Calculated properties

* low-density amorphous InGaZnO4 (4.75 g/cm³), O atom (bonded to 2 In, 1 Ga and 1 Zn; 2.85 Å from the defect) at an O vacancy (charge 0; the missing O was bonded to 2 In, 1 Ga and 1 Zn; nearest metals Zn at 1.8 Å, Ga at 1.9 Å, In at 2.6 Å, In at 2.6 Å and Ga at 3.3 Å): r²SCAN (remark: such values missed their lab check; a learned potential made the glass) quadrupole coupling C_Q of ¹⁷O 2.91 MHz, field-gradient asymmetry η 0.71